Computed values

Crystal & Symmetry & Case & Functional & Remark & Result \\
\hline
Ta2N & P-3m1 & - & PBEsol on rescaled r2SCAN geometries & not checked against measurements & ballistic conductance per cross-sectional area of the bulk crystal for [1-100] transport at 300 K 0.697 ×10¹⁵ S/m² \\
Pt2Al3 intermetallic & P-3m1 & - & DFT-r2SCAN & not checked against measurements & ballistic conductance per cross-sectional area of the bulk crystal for [2-1-10] transport at 300 K 0.484 ×10¹⁵ S/m² \\
palladium silicide PdSi & Pnma & - & PBEsol on rescaled r2SCAN geometries & not checked against measurements & ballistic conductance per cross-sectional area of the bulk crystal for [001] transport at 300 K 0.463 ×10¹⁵ S/m² \\
Al3Hf intermetallic & I4/mmm & Al3Ti-type structure & PBEsol on rescaled r2SCAN geometries & not checked against measurements & ballistic conductance per cross-sectional area of the bulk crystal for [110] transport at 300 K 0.462 ×10¹⁵ S/m² \\